Computed values

We ran r²SCAN on Hf<sub>2</sub>LiN<sub>3</sub> in Immm and found that its net magnetization is 0.00 μB/atom. We ran r²SCAN+rVV10 on the (210) surface of C<sub>6</sub>N<sub>4</sub> in P2<sub>1</sub>/c and found that its γ<sub>surf</sub> is 0.18 J/m2. When γ-PbGe<sub>4</sub>O<sub>9</sub> is calculated with r²SCAN, the density is 5.94 g/cc, the energy above the lowest-energy combination of other phases is 23 meV per atom and the E<sub>coh</sub> is 4.83 eV atom⁻¹. In experiments on PbGe4O9 (otjisumeite), the density is 5.77 g/cm³ (single crystal, calculated from X-ray cell). We ran r²SCAN on the (0001) surface of Ti<sub>6</sub>N in R-3 and found that its γ<sub>surf</sub> is 2.44 J/m2. We ran r²SCAN on RuSc<sub>5</sub> in C2/m and found that its equilibrium crystal shape (ECS) elongation is 1.14, its Wulff shape flatness is 1.15, its dominant facet family's share of the equilibrium crystal shape (ECS) area is 17 %, its average surface energy of the equilibrium crystal shape is 1.291 J/m2, its formation energy E<sub>f</sub> of 5 nm NPs is 0.004 eV atom⁻¹ and its sphericity of the Wulff shape is 0.94. When the (100) surface of SnZnCu<sub>2</sub>Se<sub>2</sub>S<sub>2</sub> in Fmm2 is calculated with r²SCAN, the γ<sub>surf</sub> is 0.44 J/m2. When Bi<sub>4</sub>As<sub>2</sub>Se<sub>3</sub> in P-3m1 is calculated with HSE06+D3, the density is 8.36 g/cc and the energy above the lowest-energy combination of other phases is 48 meV per atom. When the (110) surface of L10 PdMn is calculated with r²SCAN, the E<sub>vac</sub> − E<sub>F</sub> is 4.11 eV. We ran r²SCAN on Al<sub>24</sub>Sr<sub>16</sub>AsO<sub>48</sub>Se<sub>3</sub> in F-43m and found that its formation energy is -3.20 eV atom⁻¹. When the nitrogen interstitial (N<sub>i</sub>) in Fe<sub>7</sub>Mn in I4/mmm is calculated with r²SCAN, the N–host binding energy for a single guest atom is 0.73 eV, the relaxation volume of one N interstitial is 2.6 Å3 and the change in the cell's net magnetic moment due to a single nitrogen interstitial is -1.9 μB. When the (10-11) surface of CsK3 in P63/mmc is calculated with r²SCAN+rVV10, the γ<sub>surf</sub> is 0.13 J/m2. We ran r²SCAN on TiMg<sub>2</sub>Sc<sub>2</sub> in I4/mmm and found that its density is 2.77 g/cc, its energy above the lowest-energy combination of other phases is 14 meV per atom, its E<sub>coh</sub> is 3.25 eV atom⁻¹ and its D(E<sub>F</sub>) is 0.47 per eV per atom.